DFT results

We ran DFT (LDA) on monoclinic Sn<sub>3</sub>Zn<sub>5</sub>Se<sub>7</sub>Te (Pm, monoclinic) (remark: doubtful) and found that its conduction-band effective mass is 0.36 mₑ.

When CrC (P-6m2) (on the lattice of MoC) is calculated with DFT-PBEsol, the net magnetization is 0.0 μ_B/atom.

When orthorhombic In<sub>2</sub>Al<sub>2</sub>AsSb<sub>3</sub> (Imm2, orthorhombic) (2 GPa) is calculated with DFT-PBEsol, the cell volume per atom is 24 A^3/atom.

When rhombohedral Mo<sub>3</sub>N<sub>2</sub> (R-3m, rhombohedral) is calculated with LAK, the calculated energy gap is 0.0 eV.

When tetragonal ScBN<sub>2</sub> (P4/mmm, tetragonal) is calculated with PET-OMAD-S (machine-learned potential), the Hill-averaged shear modulus G<sub>H</sub> is 166.5 GPa, the Young's modulus (Voigt–Reuss–Hill average) is 403.5 GPa, the stiffness matrix element C11 is 541.7 GPa, the stiffness matrix element C12 is 20.46 GPa, the stiffness matrix element C13 is 140.1 GPa and the stiffness matrix element C33 is 413.9 GPa.

When monoclinic Ta<sub>3</sub>NbN<sub>4</sub>O<sub>4</sub> (Cm, monoclinic) (+2% biaxial strain parallel to (001)) is calculated with vdW-DF-C09, the cell volume per atom is 14 A^3/atom.

We ran PBE+D3(BJ) on TaW3S4Se4 (P3m1) (remark: doubtful) and found that its DOS within ~0.4 eV of E<sub>F</sub> is 0.195 states/eV per atom.

We ran DFT-r2SCAN on TaSiC2 (P3m1) and found that its cell volume per atom is 12 A^3/atom.

We ran DFT-PBE on monoclinic ordered W<sub>0.25</sub>Mo<sub>0.75</sub>Te<sub>2</sub> (Pm, monoclinic) (remark: doubtful: it includes the strain energy of another functional's geometry) and found that its ΔE<sub>f</sub> is -0.2 eV atom⁻¹.

We ran DFT-PBEsol on cubic Mn<sub>3</sub>Ge (Pm-3m, cubic) (remark: without LO-TO splitting) and found that its highest-frequency Γ mode without LO–TO splitting is 306 cm-1.

When Ba2SbTaO6 (Fm-3m) is calculated with MACE-MPA-0 (machine-learned potential), the lowest zone-center optical phonon frequency (negative if imaginary) is -98.35 cm-1.

We ran GW (G₀W₀@LDA) on trigonal Al<sub>3</sub>P<sub>2</sub>As (P3m1, trigonal) ([1-100]–[11-20] shear strain: +6.75%) and found that its calculated energy gap is 1.3 eV.

When stishovite (SiO2) (P42/mnm) is calculated with DFT-PBEsol, the bulk elastic modulus is 291 GPa. When SiO2 (P42/mnm) is measured, the bulk modulus is 314 GPa (stishovite).

When InAl2Sb2As (P3m1) is calculated with DFT-r2SCAN, the cell volume per atom is 29 A^3/atom.

We ran PET-MAD-S 1.6 (machine-learned potential) on trigonal SrCd<sub>2</sub>As<sub>2</sub> (P-3m1, trigonal) (+2.4% biaxial strain parallel to (0001)) and found that its lowest zone-center optical phonon frequency (negative if imaginary) is 59.94 cm-1.

We ran DFT-PBEsol on Co1 Mo1 O6 Sr2 (Fm-3m) (at 2 GPa) (remark: doubtful) and found that its cell volume per atom is 12 A^3/atom.

When ZrTi3O8 (C222) (+2.4% biaxial strain in the (100) plane, other dimensions held) is calculated with rigid-ion Morse (force field), the strain-induced change in total energy is 17.07 meV per atom and the ⟨σ<sub>∥</sub>⟩ (tension positive) is 8.906 GPa.

We ran rev-vdW-DF2 on La4Se3S (Pm-3m) and found that its bulk elastic modulus is 76 GPa.

We ran DFT-PBEsol on tetragonal Sr<sub>3</sub>HfSnO<sub>7</sub> (I4mm, tetragonal) and found that its harmonic mean of the directional hole effective masses is 1.329 mₑ.

We ran MACE-MPA-0 (machine-learned potential) on Mg2Co3Ni3C2 (P4mm) and found that its cell volume per atom is 11 A^3/atom.

When rhombohedral CdCrSe<sub>2</sub> (R3m, rhombohedral) (-2% [11-20] uniaxial strain) is calculated with DFT-PBEsol, the DOS within ~0.2 eV of E<sub>F</sub> is 0.501 states/eV per atom, the mean Fermi velocity ⟨v<sub>F</sub>⟩ is 2.994 10⁵ m/s, the spin polarization ratio near the Fermi energy is 100 %, the largest atomic spin magnetic moment is 3.576 μ_B, the strain-induced change in total energy is 0.796 meV per atom and the applied uniaxial stress (σ > 0 for tension) is -0.549 GPa.

We ran PET-MAD-S 1.6 (machine-learned potential) on rhombohedral Ga<sub>2</sub>Al<sub>5</sub>P<sub>2</sub>As<sub>5</sub> (R3m, rhombohedral) and found that its bulk elastic modulus is 70 GPa.

When cubic ordered K<sub>0.25</sub>Li<sub>1.75</sub>O (P-43m, cubic) is calculated with PBE+D2, the calculated minimum vertical band gap is 4.426 eV.

We ran SevenNet-l3i5 (machine-learned potential) on tetragonal NaZnAs (P4/nmm, tetragonal) (remark: without LO-TO splitting) and found that its highest-frequency Γ mode without LO–TO splitting is 182 cm-1.